Simulation summary

formula  case  theory  remark  result
thermal ALD of RuAl on Al-terminated RuAl(100) from [RuCl2(CO)3]2, then Al(CH3)3, then H2  doses: 10 Pa for 2 s then 100 Pa for 10 s then 100 Pa for 10 s, with 5 s purges  a mean-field microkinetic model on optB88-vdW//rev-vdW-DF2 (worse than guessing on published processes)  this model missed its lab check; growth from the precursor alone may be false; the model has no sink for the precursor's carbon, so any that stays limits growth; growth, off the film's composition, with solid C favoured; the co-reactant alone keeps depositing its own metal  net Al growth per cycle (400 °C) 2.2 atoms/nm²; net Ru growth per cycle (400 °C) 0.35 atoms/nm²
thermal ALD recipe for IrAl with Ir(CH2CHCH2)(CO)3 first, Al(N(CH3)2)3 second and H2 third on (110)-oriented, Al/Ir-terminated IrAl  doses: 10 Pa for 2 s then 100 Pa for 10 s then 100 Pa for 10 s, with 5 s purges  a mean-field microkinetic model on optB88-vdW//rev-vdW-DF2 (worse than guessing on published processes)  this model missed its lab check; growth from the precursor alone may be false; the model has no sink for the precursor's carbon, so any that stays limits growth; self-limited growth; the cycles swing, perhaps falsely, and their mean is taken  net Al growth per cycle (300 °C) 5.3 atoms/nm²; net Ir growth per cycle (300 °C) 5.4 atoms/nm²
Ti(CH3)Cl3/AlCl3/H2 thermal ALD of Al3Ti (dosed in that order) on Al-terminated Al3Ti(110)  doses: 10 Pa for 2 s then 100 Pa for 10 s then 100 Pa for 10 s, with 5 s purges  a mean-field microkinetic model on r2SCAN+rVV10//rev-vdW-DF2 (worse than guessing on published processes)  this model missed its lab check; the model has no sink for the precursor's carbon, so any that stays limits growth; saturation is unsure, as dense layers rebuild the surface; no growth of Al3Ti, with solid TiC favoured; that may be false, as this functional puts deposition too far uphill; the amount may depend on the film's assumed reach  net Al growth per cycle (400 °C) 0.085 atoms/nm²; net Ti growth per cycle (400 °C) 0.030 atoms/nm²
thermal ALD of CoAl on Al/Co-terminated CoAl(110) using Co(CH2CHCH2)(CO)3 and then Al(C2H5)3  doses: 10 Pa for 2 s then 100 Pa for 10 s, with 5 s purges  a mean-field microkinetic model on r2SCAN+rVV10//rev-vdW-DF2 (worse than guessing on published processes)  this model missed its lab check; growth from the precursor alone may be false; the model has no sink for the precursor's carbon, so any that stays limits growth; the slab's lower magnetic state isn't used; no growth of CoAl, with solid C favoured; that may be false, as this functional puts deposition too far uphill; not yet steady  net Al growth per cycle (100 °C) 0.048 atoms/nm²; net Co growth per cycle (100 °C) 0.012 atoms/nm²
thermal ALD of TiAl on Al-terminated γ-TiAl(110) from Ti(CH3CH(CH3)O)4, then Al(CH3)3, then H2  doses: 10 Pa for 2 s then 100 Pa for 10 s then 100 Pa for 10 s, with 5 s purges  a mean-field microkinetic model on r2SCAN+rVV10//rev-vdW-DF2 (worse than guessing on published processes)  this model missed its lab check; the model has no sink for the precursor's carbon, so any that stays limits growth; saturation is unsure, as dense layers rebuild the surface; the slab's lower magnetic state isn't used; no growth of TiAl, with solid TiC favoured; that may be false, as this functional puts deposition too far uphill  net Al growth per cycle (100 °C) 0.00 atoms/nm²; net Ti growth per cycle (100 °C) 0.00 atoms/nm²
thermal ALD of CuAl2 on Al-terminated θ-CuAl2(001) from Cu(P(CH3)3)Cp, then Al(CH3)2Cl, then H2  doses: 10 Pa for 2 s then 100 Pa for 10 s then 100 Pa for 10 s, with 5 s purges  a mean-field microkinetic model on r2SCAN+rVV10//rev-vdW-DF2 (worse than guessing on published processes)  this model missed its lab check; the precursor already loosens a ligand as it lands; the model has no sink for the precursor's carbon, so any that stays limits growth; saturation is unsure, as dense layers rebuild the surface; growth, off the film's composition, with solid C favoured; the co-reactant alone keeps depositing its own metal; not yet steady  net Al growth per cycle (300 °C) 0.32 atoms/nm²; net Cu growth per cycle (300 °C) 0.31 atoms/nm²
thermal ALD of Al3Sc on Al/Sc-terminated Al3Sc(111) using ScBr3 and then Al(C2H5)3  doses: 10 Pa for 2 s then 100 Pa for 10 s, with 5 s purges  a mean-field microkinetic model on r2SCAN+rVV10//rev-vdW-DF2 (worse than guessing on published processes)  this model missed its lab check; no growth of Al3Sc, with solid C favoured; that may be false, as this functional puts deposition too far uphill; a gap in growth may be false, as a full layer can jam in the model  net Al growth per cycle (300 °C) 0.015 atoms/nm²; net Sc growth per cycle (300 °C) 0.00 atoms/nm²
RhF6/Al(CH3CH(CH2)CH3)3 thermal ALD process for RhAl on Al/Rh-terminated RhAl(110)  doses: 10 Pa for 2 s then 100 Pa for 10 s, with 5 s purges  a mean-field microkinetic model on optB88-vdW//rev-vdW-DF2 (worse than guessing on published processes)  this model missed its lab check; saturation is unsure, as dense layers rebuild the surface; no growth of RhAl, with solid AlF3 favoured; that may be false, as this functional puts deposition too far uphill  net Al growth per cycle (100 °C) 0.00 atoms/nm²; net Rh growth per cycle (100 °C) 0.00 atoms/nm²
thermal ALD of NiAl on Al/Ni-terminated NiAl(110) from Ni(tmeda)Cl2, then Al(CH3)3, then H2  doses: 10 Pa for 2 s then 100 Pa for 10 s then 100 Pa for 10 s, with 5 s purges, tmeda: tetramethylethylenediamine  a mean-field microkinetic model on r2SCAN+rVV10//rev-vdW-DF2 (worse than guessing on published processes)  this model missed its lab check; the model has no sink for the precursor's carbon, so any that stays limits growth; the precursor may be bound too weakly, as this method favours another spin; no growth of NiAl, with solid AlN favoured; that may be false, as this functional puts deposition too far uphill  net Al growth per cycle (200 °C) 0.00 atoms/nm²; net Ni growth per cycle (200 °C) 0.00 atoms/nm²
TaCl5/Al(CH3)2Cl/H2 thermal ALD of Al3Ta (dosed in that order) on Al-terminated Al3Ta(110)  doses: 10 Pa for 2 s then 100 Pa for 10 s then 100 Pa for 10 s, with 5 s purges  a mean-field microkinetic model on RPBE//rev-vdW-DF2 (worse than guessing on published processes)  this model missed its lab check; saturation is unsure, as dense layers rebuild the surface; no growth of Al3Ta; that may be false, as this functional puts deposition too far uphill  net Al growth per cycle (200 °C) 0.00 atoms/nm²; net Ta growth per cycle (200 °C) 0.00 atoms/nm²